First-principles data

With DFT (r2SCAN), we obtain for AlInGa2As3Sb in Amm2 a density of 5.063 g/cm³, a mean distance to the nearest neighbour of 2.529 Å, a lattice constant a of 4.158 Å, a lattice constant b of 8.367 Å, a lattice constant c of 11.84 Å and a mean distance from In to its 4 nearest neighbours of 2.649 Å. Calculations on Nb2TiSnS8 in P-1 with vdW-DF2 (remark: doubtful: the cell and its end members may not have kept one structure) yield an energy of mixing from NbSnS4 and NbTiS4 in the C2/m structure of 18.89 meV/atom. Calculations on TiCo2Ge in Fm-3m (-1% biaxial strain in the (110) plane) with DFT (LDA) yield a density of states within about 0.2 eV of the Fermi level of 0.934 states/eV per atom, a mean Fermi velocity of 1.834 10⁵ m/s, a spin polarisation near the Fermi level of -17.52 % and a largest spin moment on one atom of 0.667 μB. Calculations on Ti6AlSb2 in P-62m (on the lattice of Ti6SnSb2) with hybrid DFT (HSE06) yield a calculated band gap of 0.0 eV. Calculations on Li2Ge in Cmcm with DFT-PBEsol yield an energy of formation of -0.3 eV/atom. Calculations on BaPt3 in R-3m with DFT-PBEsol (remark: doubtful) yield a mean Fermi velocity of 5.606 10⁵ m/s. Calculations on Ga4AlAs5 in I-4 with r2SCAN+D4 (remark: doubtful) yield a mean electronic relative permittivity of 10.74 and a long-wavelength refractive index (mean over directions) of 3.277. Calculations on Ba3Ca in Fm-3m with AM05 (remark: doubtful) yield a mean Fermi velocity of 1.996 10⁵ m/s. With DFT (r2SCAN), we obtain for SrIrZn2 in R3m (-4.5% biaxial strain in the (0001) plane, other dimensions held) a calculated band gap of 0.0 eV. Calculations on Sr2Au4ZnGaIn2 in C222 with MACE-MPA-0 (machine-learned potential) yield a bulk modulus of 53 GPa. Calculations on Be2Sn2P3As in C2 (+1.2% biaxial strain in the (001) plane) with hybrid DFT (HSE06) yield a calculated band gap of 1.4 eV. With hybrid DFT (HSE06), we obtain for NbRuAs in F-43m a calculated band gap of 1.1 eV.